Calculated properties

Compound, Symmetry, System, Method, Remark, Result
the reaction SiH2Cl2* → SiH2Cl* + Cl* on Co/Si-terminated CoSi(100) precovered with 0.6 iPr-dad per nm², -, "1.56 nm² cell, iPr-dad: 1,4-diisopropyl-1,4-diazabutadiene", r2SCAN+rVV10//rev-vdW-DF2, "the same calculation in rev-vdW-DF2 missed its lab check on clean surfaces' barriers; the energy of spin polarization is rev-vdW-DF2's; the barrier may be far too high, as the path may not begin at the reactant's lowest pose; the slab's lower magnetic state isn't used", reverse activation barrier from the separately adsorbed products 0.84 eV
the reaction AlH3(N(CH3)3)* → AlH3* + N(CH3)3* on Rh(111) precovered with 2.5 Me-amd per nm², -, "1.57 nm² cell, Me-amd: N,N'-dimethylacetamidinate", RPBE//rev-vdW-DF2, "no saddle, and the path may rise further", peak energy of the proposed reaction pathway with respect to the gaseous reactant -0.79 eV
HfZrO4, Pc, "C on O's site next to Mg on Hf's site, polar orthorhombic phase, Hf and Zr in alternate (001) planes, charge -2, on the O site with 2 Hf at 2.04 to 2.14 Å and 1 Zr at 2.17 Å", DFT-r2SCAN, -, Bader atomic charge at a single O site (distance to defect centre: 3.8 Å) -1.34 e; Bader atomic charge at a single Zr site (distance to defect centre: 4.2 Å) 2.66 e
the reaction SiH3CH3* → CH3* + SiH3* on Ru/Si-terminated CsCl-type RuSi(110) precovered with 13.4 O per nm², -, 0.97 nm² cell, harmonic transition-state theory on r2SCAN+rVV10//rev-vdW-DF2, "the same calculation in rev-vdW-DF2 missed its lab check on clean surfaces' barriers; the surface itself rearranges; the layer rearranges into a lower form than its reference; it may split as it lands; the layer has a lower arrangement that the search missed; counts from the reactant's rearranged layer; the top may be too high, as its layer is in a higher form than the reactant's; may include a further rebuilding of the surface", log10 k_fwd (s⁻¹) at 200 °C -30.9; log10 k_fwd (s⁻¹) at 300 °C -23.7; log10 k_fwd (s⁻¹) at 400 °C -18.6
rhodium incorporated at one aluminum lattice site in the surface plane of Al-terminated gamma-phase TiAl(110), -, Miller indices in the 4-atom cell setting, RPBE on rescaled rev-vdW-DF2 geometries, the same calculation in rev-vdW-DF2 missed its lab check on pure metals, "ΔE_sub (Rh from Rh(s), Al to Al(s)) -0.61 eV; impurity segregation energy, E(this site) − E(same site type 5.5 Å deep) -0.02 eV"
2H-AlN, -, "silicon–magnesium complex (Si_Al–Mg_Al), charge 0, atom: Si with 4 N at 1.73 to 1.79 Å, part of the defect", HSE06 ΔSCF on r2SCAN geometries, such values missed their lab check; the frozen core may make Si's shifts 10 to 20% too large, Si 2p BE shift referenced to the silicon-on-aluminum defect with charge +1 -0.64 eV
the reaction Ir(MeCp)(chd)* → Ir(cyclo[C(CH2)CHCHCHCH])(chd)* + H* on Ir(100), -, "chd: 1,3-cyclohexadiene", RPBE//rev-vdW-DF2, "an adsorbate's ring lies on the surface, and has nearly left its metal", activation energy (E_a) relative to the adsorbed reactant state 0.91 eV
wurtzite CdSe, P6_3mc, iridium incorporated on the cadmium sublattice (Ir_Cd), DFT-HSE06, "spin-orbit coupling matters here, and is left out; less sure for a partly filled d or f shell", trap level E_t − E_v (+/0) 0.67 eV; trap depth E_c − E_t (+/0) 0.91 eV
interstitial H in amorphous In2O3 (in cells of 150 atoms), -, S2 (150-atom structural model), HISS, "a learned potential made the glass; the activation energy is too high, to judge by measurements on In-Ga-Zn oxides", "activation energy for long-range migration out of the deepest trap site, charge +1 1.48 eV"
clean (110) surface of InP, -, "recoil ejection of P from the surface, kicked atom P (3 P-In bonds to the surface, height 0.01 Å below the highest atom), launched at 50° to the outward surface normal, azimuth random among open directions, cell area 1.47 nm², 0 K", RPBE on r2SCAN geometries, not checked against measurements, energy to remove a neutral P atom to infinity without relaxation 4.83 eV
"S-doped GaAlAs2 (P-4m2, 1.4×10²¹ cm⁻³, 6.25% of As sites substituted)", -, "periodically doped ordered alloy, neutral impurities, r2SCAN cell parameters from before doping, excluding SOC", LAK on r2SCAN geometries, the same calculation in HSE06 missed its lab check, calculated doping-induced change in the separation of the host-like conduction and valence band edges -0.019 eV
amorphous indium gallium oxide with an atomic In:Ga ratio of 1:1, -, "In atom (bonded to 5 O; to 6 O without the defect; 3.91 Å from the defect) at interstitial H (charge +1; as a hydroxyl; nearest metals In at 2.5 Å, In at 2.6 Å, In at 2.7 Å, Ga at 2.8 Å and Ga at 2.8 Å)", LAK on r2SCAN geometries, "such values missed their lab check, which had only other elements; a learned potential made the glass; includes a lasting rearrangement of the glass", ¹¹⁵In nuclear quadrupole coupling constant (C_Q) 310 MHz